methylated a-SiO₂ (SiOCH model) with 2.8 Si-CH₃ and 1.4 OH per nm², bis(ethylcyclopentadienyl)ruthenium adsorbed on a full inhibitor layer of benzoic acid (bound by PhCOOH + OH* → C7H5O2* + H2O; 0.7 per nm²), 1.45 nm² supercell, gas pressure 10 Pa / transition-state theory on r²SCAN+rVV10 (remark: not checked against measurements; one patch of a glass that a learned potential made; the slab may have a lower form; with estimated vibrations) / log10 of the equilibrium fractional coverage by the intact molecule at 250 °C, ignoring reactions -7.5